Computed values

Calculations on Ge3As2Te6 (R-3m) with r2SCAN+D4 yield a bulk elastic modulus of 39 GPa.